With r2SCAN, we obtain for an interstitial H atom complexed with a Si vacancy in zircon (ZrSiO4) (lowest-energy configuration for each charge state) (remark: not checked against measurements) a defect relaxation volume in charge state -3 at E_F = E_VBM of 9.4 Å^3, a relaxation volume of the defect with charge -3, electron chemical potential at the CBM of -3.9 Å^3, a slope of defect formation energy vs. (001) biaxial tensile strain, charge state -3, Fermi level at VBM of -104 meV/%, a minimum ∂E_form/∂ε over orientations, uniaxial tension along [100] with lateral relaxation, charge state -3, Fermi level at E_v of -61 meV/% and a max. dE_f/dε over orientations (uniaxial stress ∥ [100], tensile ε > 0, q = -3, E_F = E_VBM) of -38 meV/%.